First-principles data

* a 5-layer stack of InSe in AbbA BccB AbbA CaaC AbbA stacking, sites lettered from the bottom, anions in capitals: LDA (remark: not checked against measurements) mean electrostatic potential at layer 2's atoms minus layer 1's (from the bottom) 2.8 mV, mean electrostatic potential at layer 3's atoms minus layer 2's (from the bottom) 18.5 mV, mean electrostatic potential at layer 4's atoms minus layer 3's (from the bottom) 13.4 mV, mean electrostatic potential at layer 5's atoms minus layer 4's (from the bottom) -38.6 mV
* 5-layer stack of H-MoTe2 in AbA BcB CaC AbA CaC stacking, site order: bottom to top, uppercase = anion: LDA (remark: not checked against measurements) mean electrostatic potential at layer 2's atoms minus layer 1's (from the bottom) -54.8 mV, mean electrostatic potential at layer 3's atoms minus layer 2's (from the bottom) -69.6 mV, mean electrostatic potential at layer 4's atoms minus layer 3's (from the bottom) -63.0 mV, mean electrostatic potential at layer 5's atoms minus layer 4's (from the bottom) 48.7 mV
* GaS multilayer of 4 layers stacked AbbA-CaaC-BccB-CbbC, site order: bottom to top, uppercase = anion: rev-vdW-DF2 with spin-orbit coupling (remark: not checked against measurements) mean electrostatic potential at layer 2's atoms minus layer 1's (from the bottom) 23.4 mV, mean electrostatic potential at layer 3's atoms minus layer 2's (from the bottom) 16.8 mV, mean electrostatic potential at layer 4's atoms minus layer 3's (from the bottom) -7.1 mV
* 6-layer stack of BN in Ab Bc Ca Ab Ca Ab stacking, site order: bottom to top, uppercase = anion: LDA (remark: not checked against measurements) mean electrostatic potential at layer 2's atoms minus layer 1's (from the bottom) 163.4 mV, mean electrostatic potential at layer 3's atoms minus layer 2's (from the bottom) 147.8 mV, mean electrostatic potential at layer 4's atoms minus layer 3's (from the bottom) 141.7 mV, mean electrostatic potential at layer 5's atoms minus layer 4's (from the bottom) -136.7 mV, mean electrostatic potential at layer 6's atoms minus layer 5's (from the bottom) 126.2 mV